First-principles data

We ran rSCAN on a neutral tin vacancy in ordered PbSnS0.5Se1.5 (space group R-3m) (32-atom cell, from the pure elements) (remark: doubtful: it includes the strain energy of another functional's geometry) and found that its formation energy E_f is 0.9 eV.

When Cu10Hg4AlGa (space group Cmmm) is calculated with WC (remark: doubtful: it includes the strain energy of another functional's geometry), the ΔE_mix vs. I4/mmm Cu5Hg2Al and I4/mmm Cu5Hg2Ga is 0.430 meV atom⁻¹.

When LuAlH5F (space group I4mm) is calculated with r²SCAN+D4 (remark: doubtful: it includes the strain energy of another functional's geometry), the ΔE_mix vs. Fm-3m LuAlF6 and Fm-3m LuAlH6 is 6.114 meV atom⁻¹.

We ran WC on the WRuNi2(1 0 0) surface (space group I4/mmm) (7.3 Å film) (remark: doubtful: it includes the strain energy of another functional's geometry) and found that its surface energy per unit area is 3.2 J m⁻².

We ran GGA-PBEsol on the B4CO4(1 1 0) surface (space group I-4) (16.1 Å film) and found that its surface energy per unit area is 1.3 J m⁻².

When PdNiGeSi (space group Pmc21) is calculated with PET-OMat-S (machine-learned potential), the lowest zone-center optical phonon frequency (negative if imaginary) is 96.52 cm-1.

When the TiAlNb2C4(0 1 0) surface (space group C2/m) (6.2 Å film) is calculated with r²SCAN, the average nearest-neighbor distance ⟨d_NN⟩ is 2.027 Å, the separation of the film's two opposite outermost atomic planes is 4.712 Å and the shortest interatomic distance is 1.995 Å.

We ran r²SCAN on a neutral vanadium vacancy (site 2 of 3) in V3W3N4 (space group P4mm) (40-atom cell) and found that its electronic DOS in a window of about ±0.4 eV centered on the Fermi energy is 0.465 states/eV per atom.